Calculated properties

crystal; space group; case; functional; remark; surface energy [J/m²]
tetragonal AlCaCu (100) surface; No. 139; 6.5 Å thin film; r²SCAN; doubtful: it includes the strain energy of another functional's geometry; 0.97